Calculated properties

wurtzite LiBr [P6$_3$mc, No. 186]
functional: HSE06 with spin-orbit coupling, on the junction's k-mesh
calculated bandgap of the junction crystal including SOC: 5.99 eV

Pr$_4$IrAl [F$\bar{4}$3m, No. 216]
functional: Meep, on r2SCAN
dense L/S contrast of the mask: 92.9 %
mask ΔBF between two pitches: 15.1 nm

Na$_2$MgGeO$_4$ [Pc, No. 7]
functional: DFT-r2SCAN
static k value: 5.4

SrP [P$\bar{6}$2m, No. 189]
functional: DFT-r2SCAN
calculated bandgap energy: 0.75 eV

Li$_3$Ni$_4$CoO$_8$ [C2/m, No. 12]
functional: DFT-r2SCAN
volume-normalized absorption cross-section of a small spherical particle in water, averaged over λ = 400–700 nm: 6.4 μm² per μm³

spinel CdIn2O4 [Fd-3m]
functional: DFT-HSE06
calculated direct gap E$_g$^dir: 2.62 eV
theoretical density: 6.95 g/cm3
energy above the lowest-energy combination of other phases: -37 meV/atom
expt.: density = 6.92 g/cm³ (spinel, powder)

ZrTa$_4$N [I4/mmm, No. 139]
functional: DFT-r2SCAN
G: 84 GPa
E-modulus: 223 GPa

LaPd2Ga3 [P6/mmm]
functional: DFT-r2SCAN
ΔH$_f$: -0.80 eV atom⁻¹

Sb2Se [P-3m1]
functional: optB86b-vdW
net spin moment: 0.00 μB per atom

Bi2FeGaO6 [R3]
functional: r2SCAN+U
largest site-resolved magnetic moment: 3.93 μ_B
saturation magnetic polarisation J$_s$: 0.00 T
energy of the lowest non-ferromagnetic order relative to the ferromagnetic state: -17 meV per magnetic atom

InAsSe [Pnma, No. 62]
functional: optB86b-vdW
theoretical density: 5.58 g/cm3
energy above the lowest-energy combination of other phases: 37 meV/atom

CaMgZnAs$_2$ [P3m1, No. 156]
functional: r2SCAN+rVV10
volume: 21.7 Å3/atom